First-principles data

RPBE on r²SCAN+rVV10 geometries gives a tetragonal P4mm PbTiO3(001) ferroelectric capacitor with Pt(001) electrodes under short-circuit boundary conditions (abrupt interfaces, fcc Pt metal strained to match a single-domain, TiO2-terminated film of 17 cation planes, biaxial film strain -3%) (remark: the same calculation in r2SCAN+rVV10 missed its lab check; includes any change in the interface's bonding) a change in electron barrier height on polarisation reversal (pointing away from the electrode minus towards it) of -0.21 eV.
LDA on r²SCAN+rVV10 geometries predicts that a Pca2_1 Hf0.5Zr0.5O2(001) ferroelectric capacitor with Mo(001) electrodes under short-circuit boundary conditions (8 cation layers, ordered cation arrangement, mismatch taken up by straining the bcc Mo, abrupt interfaces, no domain walls, P = 0 taken at cubic fluorite) (remark: the same calculation in r2SCAN+rVV10 missed its lab check; the electrode is strained by up to 5.6%; includes any change in the interface's bonding) has a change in electron barrier height on polarisation reversal (pointing away from the electrode minus towards it) of -0.25 eV.
spin-polarized r²SCAN+rVV10 on geometries relaxed without spin gives a tetragonal PbTiO3(001) film (space group P4mm) between two short-circuited RuO2-terminated SrRuO3(001) electrodes (17 cation planes thick, ending in PbO, cubic perovskite SrRuO3 strained to fit the film, abrupt single-domain model, with Ba in place of all the outermost cations at its top interface, at the bottom electrode) (remark: the same calculation in r2SCAN+rVV10 missed its lab check; carriers spilled into the film in r2SCAN+rVV10, so barriers and fields reflect a pinned band edge, not the interface; sensitive to spin; a band edge is near the Fermi level in r2SCAN+rVV10, so carriers may spill into the film; includes any change in the interface's bonding) a change in electron barrier height on polarisation reversal (pointing away from the electrode minus towards it) of 0.96 eV.
PBEsol on r²SCAN+rVV10 geometries predicts that a wurtzite Al0.67Sc0.33N(0001) capacitor with shorted TiN(001) electrodes (8 cation layers thick, ordered alloy with minority cations in zigzag chains, rock-salt TiN strained to match the film, abrupt interfaces, single domain) (remark: the same calculation in r2SCAN+rVV10 missed its lab check; the electrode is strained by up to 5.6%; a band edge is near the Fermi level in r2SCAN+rVV10, so carriers may spill into the film; includes any change in the interface's bonding) has a change in electron barrier height on polarisation reversal (pointing away from the electrode minus towards it) of 0.93 eV.